r2SCAN+rVV10 gives the band of the antisymmetric C-H stretch of CH3 bonded to Mo and Si (2 modes per cell) at the reacting site before the step F* + SiMe3* → SiMe3F (earlier: SiMe3F dissociates at its bond to F) on clean Mo(110) surface (computational cell 1.1 nm² in area) (remark: such values missed their lab check in r2SCAN+rVV10) a harmonic wavenumber (intensity-weighted mean) of 3102 cm-1, an anharmonic wavenumber (Morse estimate) of 2972 cm-1 and a harmonic wavenumber with D in place of H of 2299 cm-1.

TASK predicts that nitrogen on the oxygen site near the interface of a-Al2O3 on a-InGa3Zn2O8 (z = 1.1 Å into a-InGa3Zn2O8 (z = 0 at interface 1), bonding neighbors: 2 Ga, 1 In) (remark: one site in one model; includes a wider rearrangement of the stack; not converged with the cell's size; the same calculation in HSE06 missed its lab check) has a transition level above valence band of amorphous InGa3Zn2O8 (+3/+2) of 1.32 eV and a transition level above valence band of amorphous InGa3Zn2O8 (+2/-1) of 1.05 eV.

LAK with a full core hole on r2SCAN geometries predicts that an O atom (neighbours Zn at 1.83 Å (which has 3 O), Zn at 1.89 Å (5 O), Zn at 1.94 Å (4 O); 3.22 Å from the defect) at an O vacancy (charge +2; the missing O was bonded to 4 Zn; nearest metals Zn at 2.3 Å, Zn at 2.7 Å, Zn at 2.8 Å, Zn at 3.4 Å and Zn at 3.7 Å) in a-GaZnO (Ga:Zn = 1:5) (spectral broadening 1 eV, measured ZnO peak used as the energy calibration standard) (remark: such values missed their lab check; a learned potential made the glass) has an onset of the O K-edge absorption (where the cross-section reaches 0.25 Mb) of 530.82 eV, a centroid of the O K-edge absorption (over 528 to 548 eV) of 538.43 eV, a peak energy of the O K-edge absorption (1st of 3 peaks) of 534.9 eV, a peak energy of the O K-edge absorption (2nd of 3 peaks) of 539.8 eV and a peak energy of the O K-edge absorption (3rd of 3 peaks) of 544.9 eV.

r2SCAN+rVV10 gives a free-standing (-111) slab of monoclinic (P21/c) ZrO2 with 6 cation layers (clean, co-doped with 1 Ta_Zr + 1 N_O per 44 Å² cell in the outermost cation layer) (remark: not checked against measurements) a mean effective coordination number of Ta of 5.6, a mean bond length of Ta of 2.017 Å, a mean Bader charge of Ta of 2.80 e, a mean number of cations bound to N of 4, a mean bond length of N of 2.150 Å and a mean Bader charge of N of -1.60 e.